First-principles data

compound  space group  case  theory  remark  result
Sc2N  R-3m  -  r²SCAN+rVV10  -  density of states N(E) averaged over approximately EF ± 0.2 eV 0.762 states/eV per atom
ordered FrRbAg2Te1.5Se0.5  Cm  -  PET-MAD-S 1.6+D3(BJ) (machine-learned potential)  -  formation energy per atom -0.73 eV per atom
Lu5ScWO12  P1  -  DFT (r2SCAN)  -  εs 23.9
MgY3O  Pm-3m  on the lattice of MgSc3O  DFT-LDA  -  density of states N(E) averaged over approximately EF ± 0.2 eV 0.550 states/eV per atom
Mg3La3AlGa2Si3  C2  -  DFT (r2SCAN)  without LO-TO splitting  highest Γ-point phonon frequency 349 cm⁻¹
IrF3 (iridium(III) fluoride)  R-3c  -  DFT (r2SCAN)  -  shear modulus (VRH average) 29.60 GPa; isotropic Young's modulus in the Voigt–Reuss–Hill (VRH) scheme 77.69 GPa; C11 102.4 GPa; C12 39.37 GPa; C13 60.80 GPa; C33 97.70 GPa
Au2ZnGa2  P-3m1  at the lattice parameters of Pt2ZnGa2  optB88-vdW  -  calculated energy band gap 0.00 eV
ZrNbO4F  P222_1  -  SevenNet-l3i5 (machine-learned potential)  -  volume per atom 14.0 Å^3/atom